Computed values

monoclinic Ba3LaZr2Ti2N8 [C2/m] by r²SCAN+rVV10 => reflectivity difference ΔR between polarisations at λ = 1550 nm 62 points
tetragonal Ba2N [I4/mcm] by r²SCAN+rVV10 => reflectivity difference ΔR between polarisations at λ = 1550 nm 8 points
tetragonal Ba5Zr2Ti2NbN10 [P4], wavelength: 1550, thickness: 10 by r²SCAN+rVV10 => reflectivity difference ΔR between polarisations at λ = 1550 nm 51 points
hexagonal RbB4N4 [P-6m2] by r²SCAN+rVV10 => reflectivity difference ΔR between polarisations at λ = 1550 nm 85 points